compound, case, method, remark, reactive adsorption energy from the gas (negative if exothermic) [eV]
CO2 on GaN(0001) terminated by a 3:1 mix of NH2 and NH3 on the top Ga atoms, "coverage 0.95 per nm², reacted: CH2NO2 (with NH2 from the surface, on Ga)", ωB97M-V//r2SCAN+rVV10, not checked against measurements; the slab has an unscreened polarization field; other products may be lower, -0.74